Computed values

Task: estimate the GGA-PBE result for CdPb₂Cl₆ (I4/mmm).
Answer: effective mass of electrons 0.36 m0